Calculated properties

compound, method, remark, result
Ti3In/a-SiO2 gate stack, r²SCAN, a learned potential made the glass, effective work function (EWF) 3.985 eV; Φ_m of the separated electrode 3.858 eV
"crystalline W3AlN4/a-HfSiO4 gate stack, interfacial oxygen 2 nm⁻²", r²SCAN, a learned potential made the glass; this method failed its lab check, effective work function (EWF) 4.945 eV
"crystalline TaAlC2/a-Al2O3 gate stack, interfacial oxygen 4.5 nm⁻²", r²SCAN, a learned potential made the glass; this method failed its lab check, effective work function (EWF) 3.983 eV
AgTc on amorphous HfO2, r²SCAN, a learned potential made the glass; this method failed a lab check: effective work function on HfO₂, effective work function (EWF) 4.018 eV
AgSr/a-Al2O3 gate stack, r²SCAN, a learned potential made the glass; this method failed a lab check: effective work function on HfO₂, effective work function (EWF) 3.316 eV
Sn3Co/a-ZrO2 gate stack, r²SCAN, a learned potential made the glass; this method failed a lab check: effective work function on HfO₂, effective work function (EWF) 4.220 eV
"largely disordered Zr3Ni/a-Al2O3 gate stack, interfacial oxygen 7 nm⁻²", r²SCAN, a learned potential made the glass; this method failed its lab check, effective work function (EWF) 3.299 eV
"crystalline Ta3Mo/a-HfO2 gate stack, interfacial oxygen 4.5 nm⁻²", r²SCAN, a learned potential made the glass; this method failed its lab check, effective work function (EWF) 3.961 eV
crystalline AuRu/a-ZrO2 gate stack, r²SCAN, a learned potential made the glass; this method failed its lab check, effective work function (EWF) 4.666 eV
W3Re/a-HfSiO4 gate stack, r²SCAN, a learned potential made the glass; this method failed a lab check: effective work function on HfO₂, effective work function (EWF) 4.339 eV
Ba3Ir/a-HfO2 gate stack, r²SCAN, a learned potential made the glass; this method failed a lab check: effective work function on HfO₂, effective work function (EWF) 3.208 eV
"largely disordered Pb3Pd/a-ZrO2 gate stack, interfacial oxygen 7 nm⁻²", r²SCAN, a learned potential made the glass; this method failed its lab check, effective work function (EWF) 4.786 eV